DFT results

## PdNi2Ti5Si8 (Pm, monoclinic)
WC results
mean density of states in a window of roughly ±0.4 eV centred on E_F: 0.453 states/eV per atom

## InCuSe2 (R3m, rhombohedral)
PBE+D3 results
mean density of states in a window of roughly ±0.4 eV centred on E_F: 0.183 states/eV per atom